First-principles data

| Crystal | Space group | System | Functional | Remark | Result |
|---|---|---|---|---|---|
| RhAl | Pm-3m | free-standing 1.05 nm thick (110) film, 5 atomic layers, 300 K, current along [001] | PBEsol on rescaled r2SCAN geometries | not checked against measurements | width-normalised ballistic conductance for a chemical potential shift of -0.2 eV 9.59 G₀/nm; width-normalised ballistic conductance for a chemical potential shift of -0.1 eV 9.25 G₀/nm; width-normalised ballistic conductance for a chemical potential shift of +0.1 eV 9.17 G₀/nm; width-normalised ballistic conductance for a chemical potential shift of +0.2 eV 9.24 G₀/nm |
| Mo | Im-3m | free-standing 1.12 nm thick (110) film, 5 atomic layers, with 7.1 Cl atoms/nm² adsorbed in an ordered layer on the top face, 300 K, current along [1-1-1] | r2SCAN meta-GGA | not checked against measurements; the adsorbed atoms are so close that they probably repel and overlap | width-normalised ballistic conductance for a chemical potential shift of -0.2 eV 14.8 G₀/nm; width-normalised ballistic conductance for a chemical potential shift of -0.1 eV 14.4 G₀/nm; width-normalised ballistic conductance for a chemical potential shift of +0.1 eV 14.5 G₀/nm; width-normalised ballistic conductance for a chemical potential shift of +0.2 eV 16.9 G₀/nm |
| Rh | Fm-3m | free-standing 0.67 nm thick (110) film, 5 atomic layers, with 9.8 O atoms/nm² adsorbed in an ordered layer on the top face, 300 K, current along [1-10] | RPBE on rescaled r2SCAN geometries | not checked against measurements; functionals differ widely on its moments | ballistic conductance per unit width 12.6 G₀/nm; ballistic Landauer conductance per cross-sectional area G/A 1.44 ×10¹⁵ S/m²; ballistic G/A as a fraction of the bulk value 0.636; electrical conductivity normalized to the bulk value for the same constant relaxation time 0.351; ballistic conductance relative to the clean film along the same crystal direction 0.844 |
| TiAl | P4/mmm | free-standing 0.42 nm thick (110) film, indices of the four-atom cell, 3 atomic layers, both faces Al-terminated, 300 K, current along [001] | r2SCAN meta-GGA | not checked against measurements | ballistic conductance per unit width 2.98 G₀/nm; ballistic Landauer conductance per cross-sectional area G/A 0.547 ×10¹⁵ S/m²; ballistic G/A as a fraction of the bulk value 0.769; electrical conductivity normalized to the bulk value for the same constant relaxation time 0.673 |
| RuAl | Pm-3m | free-standing 1.9 nm thick (110) film, 9 atomic layers, with 7.9 N atoms/nm² adsorbed in an ordered layer on the top face, 300 K, current along [1-10] | r2SCAN meta-GGA | not checked against measurements | width-normalised ballistic conductance for a chemical potential shift of -0.2 eV 19.8 G₀/nm; width-normalised ballistic conductance for a chemical potential shift of -0.1 eV 19.6 G₀/nm; width-normalised ballistic conductance for a chemical potential shift of +0.1 eV 15.7 G₀/nm; width-normalised ballistic conductance for a chemical potential shift of +0.2 eV 13.2 G₀/nm |
| W | Im$\bar{3}$m, cubic | suspended (110)-oriented film, 0.67 nm in thickness,, slab of 3 atomic layers, ordered Cl adlayer (7 atoms/nm²) on the top surface, 300 K, transport along [001] | PBEsol on rescaled r2SCAN geometries | not checked against measurements; the adsorbed atoms are so close that they probably repel and overlap | ballistic conductance per unit width 8.33 G₀/nm; ballistic Landauer conductance per cross-sectional area G/A 0.964 ×10¹⁵ S/m²; ballistic G/A as a fraction of the bulk value 0.975; electrical conductivity normalized to the bulk value for the same constant relaxation time 0.583; ballistic conductance relative to the clean film along the same crystal direction 0.671 |
| Al$_{3}$Sc | Pm$\bar{3}$m, cubic | suspended (110)-oriented film, 0.43 nm in thickness,, 3-atomic-layer slab, Al termination on both surfaces, 300 K, current ∥ [001] | RPBE on rescaled r2SCAN geometries | not checked against measurements; functionals differ widely on its moments | ballistic conductance per unit width 4.54 G₀/nm; ballistic Landauer conductance per cross-sectional area G/A 0.803 ×10¹⁵ S/m²; ballistic G/A as a fraction of the bulk value 1.40; electrical conductivity normalized to the bulk value for the same constant relaxation time 1.09; proportion of the ballistic conductance G$_{bal}$ in the spin channel with the higher transmission 51 % |
| Ir | Fm$\bar{3}$m, cubic | suspended (111)-oriented film, 3.11 nm in thickness,, slab of 14 atomic layers, ordered O adlayer (7.8 atoms/nm²) on the top surface, 300 K, transport along [1$\bar{2}$1] | PBEsol + non-self-consistent spin-orbit coupling on rescaled r2SCAN geometries | not checked against measurements | ballistic conductance per unit width 56.4 G₀/nm; ballistic Landauer conductance per cross-sectional area G/A 1.41 ×10¹⁵ S/m²; ballistic G/A as a fraction of the bulk value 0.735; electrical conductivity normalized to the bulk value for the same constant relaxation time 0.572; ballistic conductance relative to the clean film along the same crystal direction 0.862 |
| Ru | P6$_{3}$/mmc, hexagonal | suspended (0001)-oriented film, 1.07 nm in thickness,, slab of 5 atomic layers, ordered Cl adlayer (7.9 atoms/nm²) on the top surface, 300 K, transport along [1$\bar{1}$00] | RPBE on rescaled r2SCAN geometries | not checked against measurements; the adsorbed atoms are so close that they probably repel and overlap | width-normalised ballistic conductance for a chemical potential shift of -0.2 eV 17.7 G₀/nm; width-normalised ballistic conductance for a chemical potential shift of -0.1 eV 19.2 G₀/nm; width-normalised ballistic conductance for a chemical potential shift of +0.1 eV 20.4 G₀/nm; width-normalised ballistic conductance for a chemical potential shift of +0.2 eV 20.7 G₀/nm |
| MoP | P-6m2 | free-standing 0.84 nm thick (10-10) film, 6 atomic layers, unlike faces with the top one P-terminated, 300 K, current along [1-210] | r2SCAN meta-GGA | not checked against measurements | ballistic conductance per unit width 7.69 G₀/nm; ballistic Landauer conductance per cross-sectional area G/A 0.708 ×10¹⁵ S/m²; ballistic G/A as a fraction of the bulk value 1.18; electrical conductivity normalized to the bulk value for the same constant relaxation time 0.665 |
| CoAl | Pm$\bar{3}$m, cubic | suspended (110)-oriented film, 2.99 nm in thickness,, 15-atomic-layer film with current flowing along [001] at 300 K | RPBE on rescaled PBEsol geometries | not checked against measurements | width-normalised ballistic conductance for a chemical potential shift of -0.2 eV 19.8 G₀/nm; width-normalised ballistic conductance for a chemical potential shift of -0.1 eV 19.0 G₀/nm; width-normalised ballistic conductance for a chemical potential shift of +0.1 eV 22.7 G₀/nm; width-normalised ballistic conductance for a chemical potential shift of +0.2 eV 29.0 G₀/nm |
| Cu | Fm$\bar{3}$m, cubic | suspended (100)-oriented film, 0.72 nm in thickness,, slab of 4 atomic layers, ordered H adlayer (7.8 atoms/nm²) on the top surface, 300 K, transport along [011] | PBEsol on rescaled r2SCAN geometries | not checked against measurements | width-normalised ballistic conductance for a chemical potential shift of -0.2 eV 7.34 G₀/nm; width-normalised ballistic conductance for a chemical potential shift of -0.1 eV 5.94 G₀/nm; width-normalised ballistic conductance for a chemical potential shift of +0.1 eV 6.65 G₀/nm; width-normalised ballistic conductance for a chemical potential shift of +0.2 eV 6.27 G₀/nm |